Computed values

Within PBEsol on HSE06 geometries, a chromium atom occupying an indium lattice site (CrIn) in cubic diindium trioxide (charge 0, spin 3/2, on the In site with 6 O at a mean 2.18 Å, about S6 symmetry, nucleus: In with 6 O at 2.13 to 2.24 Å, 3.81 Å from the atom with the most spin, mean of 6 alike) (remark: the isotropic part lacks core polarization) is found to have an indium-115 isotropic HFC constant of 7.63 MHz and an anisotropic ¹¹⁵In hyperfine interaction constant b (A∥ = a + 2b) of 0.45 MHz.